First-principles data

sigma-Ta2Al (+1% uniaxial strain parallel to [100]) was studied in DFT-PBEsol, where its density of states within about 0.4 eV of the Fermi energy equals 0.633 states/eV per atom, its elastic strain energy equals 1.446 meV per atom and its applied uniaxial stress (σ > 0 for tension) equals 2.796 GPa. HfZrTiNi4As3P in Pm (ε_biax = -2% in the (001) plane) was studied in DFT-PBEsol (remark: doubtful: the average over energy may be far from the value at the Fermi level itself, and can even change the other way), where its density of states within about 0.4 eV of the Fermi energy equals 0.402 states/eV per atom. La2Ag2ZnCd in P-3m1 was studied in r2SCAN+rVV10, where its density of states within about 0.4 eV of the Fermi energy equals 0.691 states/eV per atom. Within DFT-HSE06, Sc3Ag3VS8 in R-3m is found to have a density of states within about 0.4 eV of the Fermi energy of 0.394 states/eV per atom, a spin polarization P close to the Fermi level of 28.36 % and a maximum spin magnetic moment on a single atom of 1.782 μ_B. Within DFT-HSE06, ordered Nb2WSi1.5Ge0.5 in Amm2 is found to have a density of states within about 0.4 eV of the Fermi energy of 0.460 states/eV per atom. Within DFT-r2SCAN, BaNb5O8 in P4/m (ε_biax = +1.5% in the (001) plane) is found to have a density of states within about 0.4 eV of the Fermi energy of 0.170 states/eV per atom, an elastic strain energy of 7.171 meV per atom and an average of the two in-plane principal stresses (tension taken as positive) of 5.606 GPa. PuAl3 in R-3m was studied in BEEF-vdW (remark: not the ground state), where its density of states within about 0.4 eV of the Fermi energy equals 1.562 states/eV per atom, its spin polarization P close to the Fermi level equals 71.54 % and its maximum spin magnetic moment on a single atom equals 5.144 μ_B. Within HSE06+D3(BJ), C4H10N2Se4 in P21/c is found to have a density of states within about 0.4 eV of the Fermi energy of 0.077 states/eV per atom.